{"formula": "Ta2VSi2C5", "sg": "No. 156", "xc": "DFT-r2SCAN", "energy of formation [eV per atom]": -0.10}
{"formula": "Ca2Pt5AuAl4", "sg": "No. 65", "case": "ε_[001] = +0.75%, uniaxial", "xc": "DFT-PBEsol", "longest distance from Au to its first shell of neighbours [Å]": 2.784, "mean transverse strain [%]": -0.231}
{"formula": "YIrH6", "sg": "No. 166", "xc": "DFT-r2SCAN", "energy of formation [eV per atom]": -0.53}
{"formula": "Pt4Se3S5", "sg": "P3m1", "xc": "rVV10", "elastic constant C33 [GPa]": 35.93, "elastic constant C44 [GPa]": 28.12, "Poisson's ratio (Hill average)": 0.236}
{"formula": "KZn2BS3Cl2", "sg": "R32", "xc": "DFT-r2SCAN", "lowest optical phonon at the zone centre (negative if imaginary) [cm⁻¹]": -29.81, "mean electronic relative permittivity": 3.655, "long-wavelength refractive index (mean over directions)": 1.912, "birefringence (extraordinary less ordinary index)": -0.248}
{"formula": "ZrTiNi2Ge4", "sg": "P4mm", "xc": "HISS", "computed band gap [eV]": 0.00}
{"formula": "ScHfZr2", "sg": "Cmmm", "xc": "HSE12s", "computed band gap [eV]": 0.00}
{"formula": "TiCr5Ga2", "sg": "No. 115", "xc": "DFT-PBEsol", "density of states within about 0.2 eV of the Fermi level [states/eV per atom]": 0.786, "shear modulus (Hill average) [GPa]": 93.09, "Young's modulus (Hill average) [GPa]": 243.7, "elastic constant C11 [GPa]": 377.6, "elastic constant C12 [GPa]": 103.9, "elastic constant C13 [GPa]": 151.6}
{"formula": "YSc3Hf4Ag4", "sg": "No. 8", "xc": "HSEsol", "computed band gap [eV]": 0.00}
{"formula": "Rb2MgGeTe4", "sg": "No. 121", "xc": "DFT-r2SCAN", "remark": "doubtful", "mean electronic relative permittivity": 5.689, "long-wavelength refractive index (mean over directions)": 2.385}
{"formula": "SnSi4", "sg": "No. 12", "xc": "evGW0@r2SCAN", "computed smallest direct gap [eV]": 0.957}
{"formula": "L21 MnNi2Ga", "xc": "DFT-HSE06", "density of states within about 0.2 eV of the Fermi level [states/eV per atom]": 0.158, "spin polarisation near the Fermi level [%]": 36.23, "largest spin moment on one atom [μB]": 4.158, "measured": "ordered moment 3.86 μB (L2_1, for Mn)"}